Simulation summary

## MgBi2HfO6 (magnesium bismuth hafnium oxide) [R3, No. 146], strained +1.5% in shear between [11-20] and [0001]
DD-RSH-CAM results
calculated lowest direct bandgap: 5.373 eV

## Zr3IrAu2Zn3 intermetallic [P-62m, No. 189]
MACE-MPA-0 (machine-learned potential) results
Hill shear modulus: 39.08 GPa
Young's modulus E in the Hill approximation: 105.5 GPa
C11: 207.7 GPa
C12: 101.1 GPa
C13: 104.6 GPa
C33: 107.0 GPa

## BaCu2AlS4 (barium copper aluminum sulfide) [I-42m, No. 121]
DFT-PBEsol results
remark: doubtful
room-temperature resistivity: 131.9 μΩ·cm

## Mg2 Pb1 S2 Se1 [Cmc21, No. 36]
rSCAN results
remark: doubtful: it includes the strain energy of another functional's geometry
E_f: -1.24 eV per atom

## MnGa2Al6 intermetallic [P-62m, No. 189]
r2SCAN-L results
E_f: -0.04 eV per atom

## ordered Cs0.25Rb0.5K0.25H [P4/mmm, No. 123]
hybrid DFT (HSE06) results
cell volume per atom: 28.0 A^3/atom

## ScTiAg4Al2 [P4/mmm]
hybrid DFT (HSE06) results
density of electronic states g(E) within roughly 0.2 eV on either side of the Fermi level: 0.262 states/eV per atom

## VAg4 intermetallic [C2/m, No. 12]
DFT (r2SCAN) results
E_f: 0.18 eV per atom